Simulation summary

Co4Pd(231) surface (I4/m) by r2SCAN+rVV10 => WF 4.58 eV
Ni4AlSi3(0001) surface (P-6m2), NM calculation by DFT-r2SCAN => WF 5.21 eV